C3 Hf5 N4 Ti2 (space group R3m), substitutional Zr impurity at the Hf site (site 5 of 5), 6.67% Zr-doped; r²SCAN; DOS within ~0.4 eV of EF: 0.247 states/eV per atom
Mg1 Rh1 Zr1 (space group Pnma), (001) face, film thickness 4.1 Å; PBEsol+DMFT; maximum PM-phase persistent d-shell moment: 0.043 μ_B; largest instantaneous d-shell magnetic moment: 1.179 μ_B; mass enhancement m*/m: 1.018
Zr2Co12P7 (space group P-6), Nb substituting for Zr (18-fold site), 1 in 4; GGA-PBEsol; DOS within ~0.4 eV of EF: 0.779 states/eV per atom; spin polarization near the Fermi level: -16.57 %; net spin magnetisation per cell: 8.85 μ_B; largest local magnetic moment (spin contribution): 0.662 μ_B
Cl1 I2 Li2 Tl1 (space group I4̄2m); DFT-LDA; mean atomic volume: 27.9 A^3/atom